a mean-field microkinetic model on rev-vdW-DF2 (worse than guessing on published processes) gives thermal ALD of CoSi2 on Co/Si-terminated CoSi2(110) from Co(CH2CHCH2)(CO)3, then SiH4 (doses: 10 Pa for 2 s then 100 Pa for 10 s, with 5 s purges) (remark: this model missed its lab check; the model has no sink for the precursor's carbon, so any that stays limits growth; no growth of CoSi2, with solid C favoured; that may be false, as this functional puts deposition too far uphill) a net areal density of Co atoms added per cycle at 200 °C of 0.00 atoms/nm², a net areal density of Si atoms added per cycle at 200 °C of 0.00 atoms/nm², a net areal density of Co atoms added per cycle at 300 °C of 0.00 atoms/nm², a net areal density of Si atoms added per cycle at 300 °C of 0.00 atoms/nm², a net areal density of Co atoms added per cycle at 400 °C of 0.0085 atoms/nm² and a net areal density of Si atoms added per cycle at 400 °C of 0.017 atoms/nm².
a mean-field microkinetic model on r2SCAN+rVV10//rev-vdW-DF2 (worse than guessing on published processes) gives thermal ALD of Co on Co(0001) from CoH(PF3)4, then (CH3)2NNH2 (doses: 10 Pa for 2 s then 100 Pa for 10 s, with 5 s purges) (remark: this model missed its lab check; saturation is unsure, as dense layers rebuild the surface; no growth of Co, with solid CoN (which is unstable to its elements at 300 °C, and so stands for an impure film) favoured; that may be false, as this functional puts deposition too far uphill) a net areal density of Co atoms added per cycle at 100 °C of 0.00 atoms/nm².